formula & symmetry & theory & remark & energy relative to the composition-weighted average of Sc$_{5}$InN$_{6}$ and Al$_{5}$InN$_{6}$ in their C2/m forms [meV/atom] \\
\hline
monoclinic ScAl$_{4}$InN$_{6}$ & C2/m & DFT (r2SCAN) & doubtful & 36.49 \\